DFT results

monoclinic In$_6$N$_3$As$_2$Sb [Cm] was studied in DFT (r2SCAN), where its crystal density equals 6.270 g cm⁻³, its mean nearest-neighbour (NN) spacing equals 2.303 Å, its lattice parameter a equals 13.20 Å, its cell length b equals 3.910 Å, its cell parameter along the c axis equals 11.33 Å and its interaxial angle β in the conventional cell equals 114.8 °. tetragonal YCrPd$_6$ intermetallic [P4/mmm] was studied in DFT-PBEsol (remark: not the ground state), where its Hill-averaged shear modulus G$_H$ equals 62.63 GPa, its Young's modulus E in the Hill approximation equals 166.4 GPa, its stiffness matrix element C11 equals 209.9 GPa, its stiffness matrix element C12 equals 140.2 GPa, its stiffness matrix element C13 equals 134.8 GPa and its stiffness matrix element C33 equals 220.3 GPa. Within MACE-MPA-0 (machine-learned potential), monoclinic FeCo$_6$Ga$_3$ intermetallic [P2$_1$/m] is found to have a lowest zone-center optical phonon frequency (negative if imaginary) of 93.51 cm^-1. tetragonal Ta$_7$Ni intermetallic [I4/mmm] (at 1.5 GPa) was studied in DFT-PBEsol, where its V/N equals 16.7 Å^3/atom. Within DFT (LDA), MoCoNi2Si5 [Imm2] (+2% biaxial strain in the (100) plane) is found to have a density of electronic states g(E) within roughly 0.2 eV on either side of the Fermi level of 0.576 states/eV per atom. HfZrTi2Nb4Ge4 [Amm2] was studied in r²SCAN-L, where its density of electronic states g(E) within roughly 0.4 eV on either side of the Fermi level equals 0.568 states/eV per atom. tetragonal CaInZnSi$_2$ (calcium indium zinc silicide) [I$\bar{4}$m2] was studied in DFT-PBEsol, where its enthalpy of formation equals -0.13 eV atom⁻¹. orthorhombic In$_4$P$_2$BiSb [Pmm2] (-1% uniaxial strain along [100]) was studied in PBEsol+D3(BJ), where its V/N equals 29.9 Å^3/atom. rhombohedral Bi$_2$S$_2$Se [R$\bar{3}$m] was studied in LDA (VWN), where its m$_h$* (harmonic average over directions) equals 0.399 m₀. MnFe4Co15 [P4/mmm] was studied in DFT (r2SCAN), where its enthalpy of formation equals -0.03 eV atom⁻¹. orthorhombic Sc$_2$MnCo$_3$ intermetallic [Cmmm] (on the lattice of Sc2MnRh3) was studied in optB88-vdW, where its net spin moment equals 0.78 Bohr magnetons per atom. MgSnO2 [Imma] was studied in r²SCAN+D3(BJ), where its V/N equals 16.3 Å^3/atom. Within DSH, monoclinic CsKTi$_2$O$_{12}$I$_2$ [C2] (+2.4% biaxial strain in the (001) plane) is found to have a calculated minimum vertical band gap of 5.710 eV. trigonal Mn$_2$Co$_3$Ga intermetallic [P$\bar{3}$m1] was studied in DFT-PBEsol, where its V/N equals 11.1 Å^3/atom. tetragonal CuCd$_2$GaTe$_4$ (copper cadmium gallium telluride) [I$\bar{4}$2m] was studied in hybrid DFT (HSE06), where its stiffness matrix element C33 equals 66.77 GPa, its stiffness matrix element C44 equals 26.02 GPa, its Hill-averaged Poisson ratio equals 0.306, its polycrystalline longitudinal elastic wave velocity v$_l$ equals 3.461 km s⁻¹, its polycrystalline transverse sound velocity equals 1.830 km s⁻¹ and its Debye temperature derived from elastic moduli equals 193.1 K. Within PET-OMAD-S (machine-learned potential), tetragonal Ba$_4$Ge (barium germanide) [I4/m] is found to have an enthalpy of formation of -0.25 eV atom⁻¹.